Simulation summary

Formula; Symmetry; Case; Method; Result
monoclinic MoY2O6; -; 600 K; r2SCAN; "lattice thermal conductivity along the a axis within a single 100 nm grain 1.7 W m-1 K-1; b-axis lattice thermal conductivity of a single 100 nm grain 1.6 W m-1 K-1; intragranular κ_lat along the c axis (grain size 100 nm) 2.0 W m-1 K-1"
Si2CN4; Aea2; holes; HSE06 + spin-orbit coupling; "Seebeck coefficient at 300 K and a carrier concentration of 1e+18 cm⁻³ 704 uV/K; Seebeck coefficient at 300 K and a carrier concentration of 1e+19 cm⁻³ 506 uV/K; Seebeck coefficient at 300 K and a carrier concentration of 1e+20 cm⁻³ 313 uV/K; Seebeck coefficient at 300 K and a carrier concentration of 1e+21 cm⁻³ 149 uV/K"